DFT results

[transition-state theory on r2SCAN+rVV10] a-TiO2 (4.1 OH/nm²), MoCl5 adsorbed on a full inhibitor layer of trimethoxy(propyl)silane (bound by Si(nPr)(OMe)3 + H* → SiC5H13O2* + CH4O; 2.0 per nm²), 10 Pa gas pressure, 1.46 nm² cell (remark: not checked against measurements; one patch of a glass that a learned potential made; with estimated vibrations): lg θeq for molecular adsorption at 400 °C, with no reactions considered = -7.6
[r2SCAN meta-GGA] amorphous InGaZnO4 with a low mass density of 5.53 g cm⁻³, O atom (bonded to 1 Ga and 2 Zn; to 1 Ga and 3 Zn without the defect; 3.32 Å from the defect) at interstitial H (charge +1; as a hydroxyl; nearest metals In at 2.5 Å, Zn at 2.6 Å, In at 2.6 Å, Zn at 2.7 Å and Ga at 2.9 Å) (remark: such values missed their lab check; a learned potential made the glass; includes a lasting rearrangement of the glass): ¹⁷O quadrupolar coupling constant C_Q = 4.31 MHz, quadrupolar asymmetry parameter ηQ = 0.60
[LDA on r2SCAN geometries] cubic BAs [F-43m, No. 216], intrinsic stacking fault on (111), n = 10×10²⁰ cm⁻³ (remark: not checked against measurements): fault energy per unit area = 48.0 mJ/m²
[r2SCAN+rVV10] geminal-silanol-terminated α-quartz SiO2(0001) (9.7 OH nm⁻²), etch step (*O)Si(OH)3 + H2O(g) + H2O(g) → *OH + H2O(g) + Si(OH)4(g) (H2O breaking the last Si-O back bond, with a second H2O as the proton's relay; once the site has reacted with 1 H2O), in-plane cell area of 1.44 nm² (remark: this method missed its lab check on barriers; a better way to the gas may need less; a higher saddle may lie on the way): effective barrier (largest energy rise from an earlier to a later state along the pathway, including desorption) = 2.49 eV
[r2SCAN+rVV10] OH-terminated α-Al2O3(0001) with 15.3 bridging OH nm⁻², gain peak (mostly the O-H stretch of weakly hydrogen-bonded OH bonded to two Al and Hf) in the infrared difference spectrum (after less before, reacting groups only, field normal to the surface, 20 cm-1 line width) of the step O-H* + O-HfCl3* → (O)2HfCl2* + HCl (earlier: HfCl4 binds at O-H and loses Cl as HCl), simulation cell of 1.4 nm² (remark: such values missed their lab check in r2SCAN+rVV10; the product may have lower forms): harmonic frequency = 3656 1/cm
[ωB97M-V//ωB97X-D3(BJ)] gaseous MnI(CO)2, name: dicarbonyliodomanganese: Mn 3d contribution to the hole orbital after ionisation without geometry relaxation = 50 %, C 2p contribution to the hole orbital after ionisation without geometry relaxation = 27 %, O 2p contribution to the hole orbital after ionisation without geometry relaxation = 16 %, root-mean-square radius of the orbital emptied on vertical ionisation = 1.8 Å
[scalar-relativistic PBE0] isolated neutral O–Ag diatomic system, lowest state found, referenced to the free atoms (remark: not checked against measurements): interaction energy at a separation of 1.1 Å = 30.08 eV, interaction energy at a separation of 1.2 Å = 17.58 eV, interaction energy at a separation of 1.3 Å = 9.721 eV, interaction energy at a separation of 1.4 Å = 4.878 eV, interaction energy at a separation of 1.5 Å = 1.866 eV, interaction energy at a separation of 1.6 Å = 0.040 eV
[HSE06 on r2SCAN+rVV10 geometries] anatase TiO2 co-doped with 1 La substituting for Ti and 1 interstitial H per 8 formula units, lowest-energy configuration found, zero stress, space group P1 (remark: not checked against measurements): theoretical energy band gap = 4.03 eV
[CCSD(T)//ωB97X-D3(BJ)] gaseous GeO, name: germanium monoxide: vertical ionization energy = 11.24 eV
[r2SCAN + SOC + Boltzmann transport with a constant mean free path] tetragonal CaCu2Ge2 [I4/mmm, No. 139], r2SCAN-optimized geometry (remark: the same calculation in r2SCAN missed its lab check): apparent Hall density at T = 295 K based on the magnitude of the average RH = 6.25 ×10²² cm⁻³, μH/λ at 295 K (mean free path λ in nm) = 0.798 cm2/V·s
[B2GP-PLYP-D3(BJ)//ωB97X-D3(BJ)] gas-phase dissociative ionization e⁻ + CoCp2 → CoCp + Cp⁺ + 2 e⁻ (remark: not checked against measurements; a ground state's spin is unsure): minimum energy thermochemically required for the reaction at 0 K = 11.85 eV
[r2SCAN meta-GGA] a-In–Ga–Zn–O with cation ratio In:Ga:Zn = 1:3:6, Zn atom (neighbours O at 1.92, 1.96 and 1.96 Å; nearest metal Zn at 3.02 Å; 1.78 Å from the defect) at an O vacancy (charge +1; the missing O was bonded to 1 Ga and 3 Zn; nearest metals Zn at 1.8 Å, Ga at 1.8 Å, Zn at 2.4 Å, Zn at 2.7 Å and Zn at 3.3 Å) (remark: not checked against measurements; a learned potential made the glass; the isotropic part lacks core polarization; this form is never the stable one in HSE06): zinc-67 isotropic hyperfine constant = 85.1 MHz, ⁶⁷Zn HFC tensor principal value of least magnitude = 77.1 MHz, principal ⁶⁷Zn hyperfine coupling constant of intermediate magnitude = 80.6 MHz, ⁶⁷Zn hyperfine tensor eigenvalue of greatest magnitude = 97.6 MHz
[ωB97M-V//ωB97X-D3(BJ)] gas-phase dissociation Rh(dmae)2⁻ → Rh(dmae)⁻ + dmae, dmae: 2-dimethylaminoethoxo (remark: not checked against measurements; a ground state's spin is unsure): fragmentation energy at 0 K = 4.85 eV
[r2SCAN ΔSCF on r2SCAN+rVV10 geometries] bare W(110), Cl atom (in Cl2Si; bonded to Si, and to W of the surface) of reacted Si2Cl6 (split into ClSi (on W), Cl2Si (on W) and 3 × Cl (on W)), coverage 0.88 per nm² (remark: its lab check passed, but had no case like this; other products may be lower): Cl 2p3/2 XPS peak position on a Fermi-referenced binding-energy scale calibrated with one measured line = 198.59 eV
[RPBE//rev-vdW-DF2] CH3CH2CH2C adsorbate on Ru(10-11) (remark: the same calculation in rev-vdW-DF2 missed its lab check): E_f (vs. CH4(g), H2(g)) = 2.92 eV
[r2SCAN ΔSCF] a-In–Ga–Zn–O with cation ratio In:Ga:Zn = 2:1:1, O atom (neighbours Ga at 1.92 Å (which has 6 O), In at 2.01 Å (5 O), In at 2.06 Å (4 O); 3.33 Å from the defect) at an O vacancy holding one H (charge -1; as H on metal; the missing O was bonded to 3 In and 1 Zn; nearest metals Zn at 1.9 Å, In at 2.2 Å, In at 2.2 Å, In at 2.8 Å and Zn at 3.5 Å) (remark: not checked against measurements; a learned potential made the glass; it may ionize in a larger cell; metals trap two of the electrons, and in HSE06 such forms are almost never as stable as charge +1; without the cell's charged background, about 0.2 eV higher per unit of positive charge): O 1s XPS binding energy shift vs. the mean over O atoms in the defect-free film = -0.10 eV
[PW6B95-D3(BJ)//ωB97X-D3(BJ)] the gas-phase ligand exchange SiHCl3 + Si2H6 → SiH2Cl2 + SiH3SiH2Cl (remark: not checked against measurements): heat of reaction ΔH at 298 K = 8.2 kJ mol⁻¹
[DFT (PBEsol)] anatase TiO2 supercell of 16 formula units with 1 Sr substituting for Ti and 2 F for O, most stable configuration found, cell and ions fully relaxed, P-4m2 symmetry (remark: not checked against measurements): lowest optical phonon frequency at q = 0 (48-atom cell, no non-analytic correction) = 62 1/cm, frequency of the highest zone-center optical mode (48 atoms per cell, no LO/TO splitting) = 832 1/cm
[r2SCAN meta-GGA] 4H-SiC [P6_3mc, No. 186], Se on the C site (SeC), C(h) site, total magnetization 1 μ_B (q = +1) and 0 μ_B (q = 0) (remark: such barriers missed their lab check, and real ones can be far lower): classical electron capture barrier at charge +1 from the configuration coordinate diagram = 0.00 eV, activation barrier for capture of an electron at charge +1, Marcus model = 0.01 eV, Eb,p (classical, CC diagram, q = 0 before capture) = 1.50 eV, Marcus activation energy for hole capture by the defect in charge state 0 = 2.47 eV
[rev-vdW-DF2] fluorinated hexagonal La2O3(0001), with 15.0 F per nm², band of the skeletal bend at La bonded to five F and three O (mixed with the antisymmetric La-O stretch of O bonded to three La; the higher in wavenumber of 2 such; one mode per cell), simulation cell of 1.2 nm² (remark: not checked against measurements; one of several forms of this termination): IR intensity per cell from the dynamic dipole normal to the surface = 46 km/mol
[HSE06 hybrid DFT] substitutional defect B_Sn in an unsupported 1T-SnS2 sheet one monolayer thick (remark: the defect holds the carrier little better than the perfect sheet does; the same atoms are lower as another defect; a charge is only barely stable; such values missed their lab check): E(+1/+2) - E_VBM = 0.18 eV, E_CBM - E(+1/+2) = 2.34 eV, (+2/+1) transition level referenced to vacuum = -7.26 eV
[scalar-relativistic r2SCAN] isolated neutral K–Pd diatomic system, lowest unrestricted SCF solution located: S² expectation value at an internuclear distance of 2 Å = 0.75, S² expectation value at an internuclear distance of 2.2 Å = 0.76
[r2SCAN+rVV10] vacuum-separated HfO2 (010) slab containing 6 cation layers and constructed from the monoclinic structure (space group P21/c), HCl uptake: 2 per 26 Å² per face (remark: not checked against measurements): Δd_1,2/d_bulk (cation layers counted from the surface, average of both surfaces) = -0.3 %, Δd_2,3/d_bulk (cation layers counted from the surface, average of both surfaces) = 0.3 %, Δd_3,4/d_bulk (cation layers counted from the surface, average of both surfaces) = -0.1 %
[harmonic transition-state theory on optB88-vdW//rev-vdW-DF2] decomposition of adsorbed SiClN(C(CH3)(NCH3))(CH3) to adsorbed Me-amd and SiCl on Si-terminated IrSi(011) (lattice parameters b < a < c), Me-amd: N,N'-dimethylacetamidinate (remark: the same calculation in rev-vdW-DF2 missed its lab check on barriers): log10 of the forward rate constant in s⁻¹ at 200 °C = 2.2, log10 of the forward rate constant in s⁻¹ at 300 °C = 4.0, log10 of the forward rate constant in s⁻¹ at 400 °C = 5.3, log10 of the reverse rate constant in s⁻¹ at 300 °C, per site at unit coverages = 8.4
[r2SCAN+rVV10] ferroelectric orthorhombic (Pca2_1) Hf0.5Zr0.5O2(111) sandwiched between short-circuited Rh(111) electrodes, 4-cation-layer film, cation-ordered, fcc Rh electrodes strained to the film's lattice, monodomain, sharp interfaces, polarization referenced to the cubic fluorite phase (remark: not checked against measurements; rough, as the film has no bulk-like middle): out-of-plane polarization Pz of the film's central structure, evaluated at zero field with cubic fluorite as the reference = 34.0 μC/cm², out-of-plane strain at the film center relative to bulk with the same in-plane lattice parameters = 0.2 %
[RPBE ΔSCF on r2SCAN+rVV10 geometries] bare Cu(111), surface Cu atom (bonded to 9 Cu, and to Cl of the adsorbate; 0.1 Å above the adsorbate-free surface's top heavy atom; one of 3 alike) beside intact adsorbed TaCl5, coverage 1.14 per nm² (remark: its lab check passed, but had no case like this): Cu 2p3/2 XPS peak position on a Fermi-referenced binding-energy scale calibrated with one measured line = 932.68 eV, Cu 2p3/2 chemical shift referenced to the substrate's own Cu 2p3/2 line = -0.13 eV
[HSE06 on r2SCAN geometries] amorphous In-Ga-Zn oxide (In:Ga:Zn = 4:1:1), O atom (of those within 4 Å) whose 1s level changes most at interstitial H (charge -1) (remark: such values missed their lab check; a learned potential made the glass; some sites aren't minima in HSE06; some sites include a lasting rearrangement of the glass; most sites probably have a lower form): mean abs(C_Q) of ¹⁷O over 16 sites = 3.64 MHz, minimum magnitude of the ¹⁷O quadrupolar coupling constant C_Q over 16 sites = 1.55 MHz, ¹⁷O NMR quadrupolar coupling magnitude abs(C_Q), highest of 16 sites = 6.31 MHz, 1σ dispersion in the magnitude of C_Q (e²qQ/h) for ¹⁷O over 16 sites = 1.50 MHz, unsigned ¹⁷O QCC (C_Q), avg. of the 3 O(2 In, 1 Zn) sites = 3.32 MHz, size of the quadrupole coupling C_Q of ¹⁷O (mean over the 3 sites where it's bonded to 4 In) = 2.82 MHz
[CCSD(T)//ωB97X-D3(BJ)] gas-phase dissociative electron attachment e⁻ + Co(OMe) → Co + OCH3⁻ (remark: not checked against measurements; a ground state's spin is unsure): minimum energy thermochemically required for the reaction at 0 K = 1.68 eV
[r2SCAN+rVV10] O-deficient, Cd-doped monoclinic ZrO2 (P21/c), 6.25% of cation sites holding Cd and 3.12% of O sites empty for charge neutrality, σ = 0, single SQS configuration, Zr30Cd2O62: mean static relative permittivity at constant strain = 19.3, smallest principal static relative permittivity, strain-clamped = 16.5, intermediate principal static κ at fixed strain = 20.2, largest principal static dielectric constant at fixed strain = 21.1
[LAK on r2SCAN geometries] amorphous In-Ga-Zn oxide (In:Ga:Zn = 2:1:2), O atom (bonded to 2 In, 1 Ga and 1 Zn; 2.38 Å from the defect) at an O vacancy holding one H (charge +1; as H on metal; the missing O was bonded to 1 In, 1 Ga and 1 Zn; nearest metals Ga at 1.6 Å, Zn at 2.0 Å, In at 2.4 Å, Zn at 3.5 Å and Zn at 3.7 Å) (remark: such values missed their lab check; a learned potential made the glass): ¹⁷O quadrupolar coupling constant C_Q = 2.44 MHz
[rev-vdW-DF2] single F-for-Mo substitution in the uppermost atomic plane of Mo(110), F shifts off the site during geometry optimization (remark: this method missed its lab check on pure metals; metastable, as the impurity lies lower away from the site): substitutional formation energy E_f (μ_F from gaseous HF minus 1/2 H2, μ_Mo from bulk solid Mo) = -0.19 eV, segregation energy relative to the equivalent site 4.4 Å below the surface (negative if this site is favored) = -3.86 eV
[HSE06-D3(BJ) on r2SCAN+rVV10 geometries] bilayer of WSSe (S-W-Se from the bottom) on MoSSe (S-Mo-Se from the bottom) sliding from AbA BcB to AbA CaC stacking, site letters run upward, cations lowercase and anions uppercase, layers constrained to equal in-plane lattice constants (remark: not checked against measurements): change in the electrostatic potential jump, upper minus lower vacuum = 95.5 mV, switchable vertical polarization in 2D (half the absolute difference in areal dipole density between the two states) = 0.423 pC/m